First-principles data

crystal; space group; system; theory; remark; surface energy σ [J/m²]
ordered Sr0.75Ca0.25S(110) surface; P4/mmm, no. 123; 14.7 Å thick; HSE06; -; 0.40
CaPdCuGa(11-20) surface; R3m, no. 160; 17.1 Å thick; rMS-RPBEl; doubtful: it includes the strain energy of another functional's geometry; 1.05
Rb2HfF6 (rubidium hexafluorohafnate(IV)); P-3m1, no. 164; (11-20) slab, 12.2 Å thick; OFR2; doubtful: it includes the strain energy of another functional's geometry; 0.33
ordered InP0.4As0.2Sb0.4(100) surface; Imm2, no. 44; 4.4 Å thick; LDA; doubtful: it includes the strain energy of another functional's geometry; 0.51
Cu5Ge(100) surface; C2/m, no. 12; 15.3 Å thick; HSE06; doubtful: it includes the strain energy of another functional's geometry; 1.31
NbNi2Al; P4/mmm; (110) surface, 13.7 Å film; MACE-MPA-0 (machine-learned potential); -; 1.91
ordered KPbAs0.5Sb0.5(11-20) surface; P3m1, no. 156; 8.8 Å thick; MACE-MPA-0 (machine-learned potential); -; 0.35
Ti5VRh6; Immm; (010) surface, 10.3 Å film; PBEsol; -; 2.82
Ru3PtAl4(11-20) surface; R-3m, no. 166; 10.5 Å thick; r2SCAN; -; 2.41
LaIrGe; P63/mmc; (11-20) surface, 4.3 Å film; r2SCAN; -; 1.14
SrHOCl(11-20) surface; P63mc, no. 186; 8.2 Å thick; HISS; doubtful: it includes the strain energy of another functional's geometry; 0.45
WMo2Ge4Si2(100) surface; Fmm2, no. 42; 9.2 Å thick; r2SCAN; -; 1.96
NiS2 (nickel disulphide); Pnnm, no. 58; (100) slab, 13.6 Å thick; HSE06; doubtful: it includes the strain energy of another functional's geometry; 0.50
ScPtAl(001) surface; Pnma, no. 62; 7.5 Å thick; HSE06; doubtful: it includes the strain energy of another functional's geometry; 1.73
CaAuZn2(010) surface; Cmcm, no. 63; 9.9 Å thick; r2SCAN+SOC; -; 0.76
stannite CuZn2InS4(100) surface; -; 10.8 Å thick; r2SCAN+D3(BJ)-ATM+SOC; doubtful: it includes the strain energy of another functional's geometry; 1.19
PdAuCuSn2(11-20) surface; P3m1, no. 156; 4.4 Å thick; MACE-MPA-0 (machine-learned potential); -; 0.54
SrZnBiSb(100) surface; I4/mmm, no. 139; 6.7 Å thick; r2SCAN+SOC; doubtful: it includes the strain energy of another functional's geometry; 0.57
V2AgO6; P-1; (100) surface, 3.5 Å film; PBEsol; -; 0.28
ordered Hf0.8Zr0.2Co(110) surface; P4/mmm, no. 123; 6.6 Å thick; r2SCAN; doubtful; 2.21
ordered Mg0.2Zn0.8Se0.8Te0.2(010) surface; Imm2, no. 44; 4.1 Å thick; r2SCAN+D3(BJ)-ATM; doubtful: it includes the strain energy of another functional's geometry; 0.43
Ca5Au4Ge(110) surface; P4/mmm, no. 123; 10.0 Å thick; HSE06; doubtful: it includes the strain energy of another functional's geometry; 0.62
CaNbB4(11-20) surface; P6/mmm, no. 191; 7.7 Å thick; SOGGA; doubtful: it includes the strain energy of another functional's geometry; 2.91
TiRuPtAl; P4mm; (110) surface, 6.6 Å film; PBEsol; -; 1.83